Computed values

- reaction ZrF₄* + AlI₃* → AlFI₃* + ZrF₃* on Al-terminated D023-ZrAl₃(110): rev-vdW-DF2 (remark: this method missed its lab check; close to its periodic image, so may depend on the cell's size; further bonds break past the saddle; the top lies below the separated reactants or products) activation barrier from the separately adsorbed reactants 1.30 eV
- zinc-blende GaAs in F-43m, Ge migration by the interstitial mechanism, path: the lowest for long-range travel, charge 0: HSE06 (remark: the same calculation in r2SCAN missed its lab check) migration volume (positive if pressure raises the barrier) -3.9 Å³, slope of the migration barrier with tensile biaxial strain in the (001) plane (minimum over orientations) 19 meV/%, slope of the migration barrier with tensile biaxial strain in the (001) plane (maximum over orientations) 23 meV/%, slope of the migration barrier with tensile strain under uniaxial stress along [110] (minimum over orientations) 1 meV/%, slope of the migration barrier with tensile strain under uniaxial stress along [110] (maximum over orientations) 22 meV/%
- gas-phase dissociation AlMe2(PH3)⁻ (in loosely held pieces) → AlMe(PH3) + CH3⁻: ωB97M-V//ωB97X-D3(BJ) (remark: not checked against measurements) dissociation energy at 0 K 2.67 eV
- bare Pt(111), ordered monolayer of the sulfonic acid C4H10O3S (R-SO3H → RSO3* + ½ H2, R = butyl), 5 molecules per nm², 1 per cell: rev-vdW-DF2 (remark: this kind of calculation missed its lab check; such tilts were far too large; includes a rearrangement of the surface) tilt of the tails from the surface normal 38 degrees
- (Y, Ta):HfO₂, antipolar orthorhombic Pbca, Y/(all cations) = 6.25%, Ta/(all cations) = 6.25%, in-plane cell vectors of the polar phase's (001) plane scaled by +2% biaxial strain, own orientation of lowest energy, one special quasi-random Hf₂₈Y₂Ta₂O₆₄ cell: r2SCAN+rVV10 (remark: not checked against measurements) theoretical band gap (counting any defect levels) 4.12 eV
- β-gallium oxide, gold-for-gallium substitution, 6-fold O-coordinated Ga site, mean distance 2.00 Å, total magnetic moment 1 μB for q = +1 and 0 μB for q = 0: HISS (remark: such barriers missed their lab check, and real ones can be far lower) Marcus capture barrier (electron capture at charge +1) 0.56 eV
- entrance-channel complex of the gas-phase Ta(CH₃)₃Cl₂ + CH₃CH₂OH → Ta(CH₃CH₂O)(CH₃)₂Cl₂ + CH₄ protolysis, total electron spin 0: PBE0-D3(BJ)//ωB97X-D3(BJ) (remark: not checked against measurements) enthalpy at 298 K relative to the separated reactants -27.9 kJ/mol
- Ge-H bond cleavage in Ge(GeH₃)(SiH₃)₂-H (SiGe cluster model) by aqueous HF₂⁻, direct mechanism with no adduct intermediate, 3 additional explicit waters, etchant concentration 1 mol/L: ωB97M-V/SMD//B3LYP-D4 (remark: this method missed its lab check; the change with temperature is unreliable; ωB97M-V's barriers for Ge and SiGe are far above those from measured etch rates) Gibbs energy barrier at 80 °C (largest rise from the reactants or any minimum reached first) 146.7 kJ/mol, log10 of the Eyring rate per bond in s⁻¹ (80 °C, 1 mol/L of etchant) -8.8
- amorphous SiOCN with 11% H (modelled as Si40O40N18C10H14), reaction Si-C + CH3OH → Si-OCH3 + H-C of one molecule with one Si-C bond, at one 1.91 Å bond picked for a low transition state, with the attacked Si bonded to 1 O and 3 C, and the leaving C to 4 Si at angles of 106°, 107° and 122° to the bond: PBE0-D3(BJ) on r2SCAN+rVV10 geometries (remark: the same calculation in r2SCAN+rVV10 missed its lab check on reaction energies; the glass is a bond-switching model) reaction energy (from the free gas and the empty glass, negative if favourable) 0.21 eV
- gas-phase dissociative ionization e⁻ + ScCl2(NMe2) → ScCl2 + NMe2⁺ (rearranged) + 2 e⁻: B2GP-PLYP-D3(BJ)//ωB97X-D3(BJ) (remark: not checked against measurements) thermochemical threshold energy at 0 K 9.85 eV
- non-crystalline HfO₂ bearing 6.7 OH nm⁻², then with Br in place of OH at 1.7 nm⁻², recoil ejection of HfBr from the surface, surface-normal impulse toward the vacuum on all of HfBr, linked to the slab by 5 Hf–O bonds, its Hf located 2.58 Å below the uppermost atom, 1.19 nm² cell at 0 K: HSE06 on r2SCAN geometries (remark: not checked against measurements; a learned potential made the glass) frozen-atom removal energy (to take neutral HfBr far away with every atom frozen) 19.97 eV
- the gas-phase dissociation Hf(NMe2)3(OAc) → Hf(NMe2)2(OAc) + NMe2: ωB97M-V//ωB97X-D3(BJ) (remark: not checked against measurements) bond dissociation energy at 0 K 4.21 eV
- Ru(0001) surface with a 1/4 ML p(2×2) oxygen adlayer in hcp hollow sites, Br atom (bonded to 3 Ru of the surface) of reacted TiBr4 (split into Br3Ti (on O and Ru) and Br (on Ru)), adsorption density 0.99 nm⁻²: r2SCAN on r2SCAN+rVV10 geometries (remark: other products may be lower) Bader charge of Br (ground state) -0.31 e, Bader charge of Br (with the core hole, counting its charge) 0.07 e, adsorbate's gain of Bader electrons with the core hole (which overstates the charge transfer) 0.69
- second transition state in the aqueous cleavage of the Al-N bond of Al(NH2)2(NH3)-NHAl(NH2)2(NH3) (a cluster model of AlN) by H2O2 (keeping its O-O bond), 3 further explicit waters, etchant at 1 mol/L, a path on which the metal first binds the new group; at this point: Al-N breaks: B3LYP-D4/C-PCM Al-N distance (bond to the leaving group) 2.925 Å, magnitude of the imaginary frequency 161 cm-1
- alpha-gallium nitride, germanium-for-gallium substitution paired with a manganese-for-gallium substitution, charge 0, spin 5/2, about C1 symmetry, nucleus: Ga with 4 N at 1.91 to 1.96 Å, 3.17 Å from the atom with the most spin: DD-PBE0 on HSE06 geometries (remark: the isotropic part lacks core polarization) isotropic ⁶⁹Ga hyperfine coupling a 9.37 MHz, axial ⁶⁹Ga hyperfine coupling b (A∥ = a + 2b) 0.61 MHz
- gaseous SiMe2(SMe), name: (methanethiolato)dimethylsilicon: binary-encounter-Bethe (BEB) theory on G0W0 levels//ωB97X-D3(BJ) (remark: this method missed its lab check) peak total electron-impact ionization cross section 17.7 Å²